Calculated properties

Within HLE17, a Ta atom occupying an Al lattice site in ScAlO₃ perovskite (Pnma) (12.5% Ta) is found to have a net spin moment of the cell of 2 μB and a largest spin moment on one atom of 1.143 μB.

A Ga atom occupying a Sb lattice site in Sb1 Sr2 (I4/mmm) (1 in 10) was studied in HSE06+SOC, where its net spin moment of the cell equals 1.995 μB, its largest spin moment on one atom equals 0.199 μB and its largest orbital moment on one atom, in size equals 0.001 μB.

A neutral Mo interstitial in W2Mo2STe7 (P1) (24-atom cell) was studied in DFT-r2SCAN (remark: doubtful: the moment doesn't fit the electron count, so bands are partly filled on this k-mesh), where its net spin moment of the cell equals 0.889 μB and its largest spin moment on one atom equals 0.598 μB.

A Pd atom occupying an Al lattice site in delafossite CuAlO₂ (R-3m) (1 in 13) was studied in DFT-r2SCAN, where its net spin moment of the cell equals 1 μB and its largest spin moment on one atom equals 0.679 μB.